First-principles data

We ran r²SCAN+D3(BJ) on a neutral O vacancy defect (Vac_O) in terlinguaite (Hg2OCl) (32-atom host supercell) and found that its computed widest gap near the Fermi level is 1.685 eV and its computed gap between filled and empty levels is 1.685 eV.
When a neutral Te vacancy (site 2 of 3) in Mo2STe3 (P3m1) (24-atom cell) is calculated with HSE06, the computed widest gap near the Fermi level is 0.464 eV and the computed gap between filled and empty levels is 0.464 eV.
We ran r²SCAN+D3(BJ)-ATM on Ge incorporated on the Ga sublattice (Ge_Ga) (site 2 of 2) in indium gallium oxide In3GaO6 (R-3, rhombohedral) (1 of 4 replaced) and found that its computed widest gap near the Fermi level is 1.935 eV and its computed gap between filled and empty levels is 0.000 eV.
We ran HSE06 on Cl substituting for O in SrLa2RuO6 (R-3) (1 in 24) and found that its computed widest gap near the Fermi level is 1.694 eV, its computed gap between filled and empty levels is 1.694 eV, its net spin moment of the cell is 7 μB and its largest spin moment on one atom is 1.393 μB.